First-principles data

[PBEsol on HSE06 geometries] wurtzite GaN, Zn-Cd pair (ZnGa–CdGa), charge -1, spin 1/2, about C1 symmetry, nucleus: Cd with 4 N at 2.15 to 2.22 Å, part of the defect, 2.22 Å from the atom with the most spin: N↑ − N↓ in the atom's Voronoi cell = 0.039 electrons
[r²SCAN] amorphous GaZnO_x (Ga/Zn = 1/1), O atom (of a hydroxyl; neighbours Ga at 2.02 Å (which has 6 O), Zn at 2.11 Å (3 O), Zn at 2.12 Å (4 O); H at 0.983 Å; 0.98 Å from the defect) at interstitial H (charge -1; as a hydroxyl; nearest metals Zn at 2.2 Å, Zn at 2.3 Å, Ga at 2.4 Å, Ga at 2.5 Å and Zn at 2.6 Å) (remark: not checked against measurements; a learned potential made the glass; metals trap two of the electrons; includes a lasting rearrangement of the glass; without the cell's charged background, about 0.2 eV higher per unit of positive charge; with the core hole its sign may differ): initial-state oxygen 1s core-electron binding energy minus its mean value in the film without defects = 0.66 eV, initial-state contribution to the O 1s binding energy shift, referenced to the same atom with no defect present = 1.50 eV
[r2SCAN+rVV10] ordered AlSb0.75As0.25 (space group P-43m, #215), Ti substitutional on Al (TiAl), ordered phase of the alloy: closest titanium–arsenic distance, charge state +1 = 2.52 Å, off-center displacement of Ti (charge state +1) = 0.11 Å, closest titanium–arsenic distance, charge state 0 = 2.54 Å, off-center displacement of Ti (charge state 0) = 0.17 Å, closest titanium–arsenic distance, charge state -1 = 2.58 Å, off-center displacement of Ti (charge state -1) = 0.12 Å
[HISS] P vacancy near the Al2O3/In-terminated InP(001) interface, 1.9 Å into the InP from interface 2, the lower cation-terminated (001) face of InP against Al2O3, at a site bonded to 4 In, Fermi level at the VBM of InP, against black P (remark: one site in one model; not checked against measurements): ΔHf (q = -1) = 4.36 eV, ΔHf (q = -2) = 6.49 eV, ΔHf (q = -3) = 8.53 eV